Calculated properties

r²SCAN ΔSCF run on zinc-blende GaAs (space group F-43m), P on Ga's site, charge 0, atom: Ga with 4 As at 2.42 to 2.48 Å, 3.9 Å from the defect (remark: such values missed their lab check, which had only other elements; metastable, as the same atoms form a lower defect; one k-point can split like atoms by about 0.3 eV) finished: core-level Ga 2p binding-energy shift (relative to the perfect crystal) = -0.24 eV, initial-state part of the Ga 2p shift (relative to the perfect crystal) = -0.24 eV, final-state (screening) part of the Ga 2p shift (relative to the perfect crystal) = 0.00 eV